DFT results

Within DFT (PBEsol), a free-standing 2D crystal of HAlS₂ is found to have a thickness d from the bottommost to the topmost atom of 5.932 Å, an a-axis lattice constant of 3.444 Å, a cell length b of 4.834 Å and a ⟨dNN⟩ for S of 1.888 Å.

Within RPBE, the (010) surface plane of YTaSi₂ [#26] (5.3 Å slab) is found to have an electronic DOS in a window of about ±0.2 eV centered on the Fermi energy of 0.873 states/eV per atom.

Within WC, a neutral H interstitial in AlB2-type TaB2 [P6/mmm] (under +0.75% of biaxial strain in the (0001) plane, 24-atom cell) is found to have an electronic DOS in a window of about ±0.4 eV centered on the Fermi energy of 0.320 states/eV per atom.

Within DFT (PBE), the (100) surface plane of Ga₂AlSb₃ [#44] (8.8 Å slab) is found to have an average nearest-neighbor distance of 2.681 Å, a geometric slab thickness excluding atomic radii of 7.236 Å and a shortest interatomic contact of 2.668 Å.

Within DFT (PBEsol), YTi₂S₄I [#123] is found to have an atomic volume of 25 Å³ per atom.

Within RPBE, the (100) surface plane of manganese phosphide [#62] (7.7 Å slab) is found to have an electronic DOS in a window of about ±0.2 eV centered on the Fermi energy of 0.722 states/eV per atom, a spin polarization near the Fermi level of -9.00 % and a maximum site-projected spin moment of 2.313 μB.

TiSi5C6 [P3m1] was studied in DFT (PBE), where its calculated widest gap in the density of states around EF equals 0.965 eV and its calculated E_LUMO − E_HOMO equals 0.965 eV.

Within DFT (r2SCAN), Si₄C₃Sn [#156] is found to have an electronic DOS in a window of about ±0.4 eV centered on the Fermi energy of 0.246 states/eV per atom.

Within revPBE, the (001) surface plane of CoPdSi₂ [#4] (13.8 Å slab) is found to have a work function Φ of 4.6 eV.

ordered W₀.₂₅Mo₀.₇₅ [#71] was studied in DFT (PBEsol), where its a-axis lattice constant equals 3.134 Å, its cell length b equals 4.441 Å and its c lattice constant equals 8.877 Å.

Within DFT-LDA, the (110) surface plane of CoNiAl₂ [#123] (8.2 Å slab) is found to have a net magnetization of 0.0 μB/atom.

Within SevenNet-0 (machine-learned potential), the (010) surface plane of ordered ZnS₀.₅Se₀.₅ [#26] (20.5 Å slab) is found to have a surface energy per unit area of 0.3 J/m^2.

ordered Zr₀.₂₅Hf₀.₇₅O₂ [#65] was studied in MACE-MPA-0 (machine-learned potential), where its atomic volume equals 13 Å³ per atom.

A neutral V_Cd center in BeCdSi₂P₄ [#82] (32-atom supercell) was studied in DFT (PBE) (remark: doubtful), where its net magnetic moment of the simulation cell (spin only) equals 0.222 μB and its maximum site-projected spin moment equals 0.025 μB.

AgCuAl₂ [#187] was studied in DFT (PBEsol), where its a-axis lattice constant equals 2.850 Å, its c lattice constant equals 8.389 Å, its calculated density equals 6.344 g/cm^3, its average nearest-neighbor distance equals 2.610 Å and its shortest interatomic contact equals 2.552 Å.

The (110) surface plane of PdNiSi₂ [#99] (4.6 Å slab) was studied in PET-OMat-S (machine-learned potential), where its surface energy per unit area equals 0.7 J/m^2.

Y₂Sc₄InGaN₈ [#6] was studied in PET-OMAD-S+D3(BJ) (machine-learned potential), where its atomic volume equals 12 Å³ per atom.

selenium [#5] was studied in DFT-LDA (remark: doubtful: it relaxed to a cell whose proportions differ from the given one's by over 8%), where its calculated energy band gap equals 0.3 eV. In the lab, Se (grey selenium) shows a band gap of 1.8 eV (300 K).

Within DFT (PBE), the (10-10) surface of TaSiC2 [P63mc] (5.6 Å film) is found to have an electronic DOS in a window of about ±0.2 eV centered on the Fermi energy of 0.405 states/eV per atom.

Within DFT-LDA, a free-standing 2D crystal of lithium hydroxide [#129] (N = 2 layers) is found to have a CBM depth below vacuum of 1.2 eV.

Within rSCAN, the (11-20) surface of CdSnAs2 [R-3m] (8.0 Å film) is found to have a work function Φ of 4.8 eV.

Within DFT-LDA, a free-standing 2D crystal of SnGeSb₄Te₈ [#8] (N = 2 layers) (remark: doubtful) is found to have a work function Φ of 4.6 eV.

Within PBEsol+D3(BJ), a thin (010)-oriented layer of Zn₂Al₃ (thickness ≈ 14 Å, indexed as {110} in the underlying cubic cell, In substituted for the outermost Al) (remark: doubtful) is found to have an electronic DOS in a window of about ±0.2 eV centered on the Fermi energy of 0.388 states/eV per atom.

Within HSE06@PBE, the (010) surface of InGaS3 [Cc] (10.0 Å film) is found to have an ionization energy of 6.2 eV.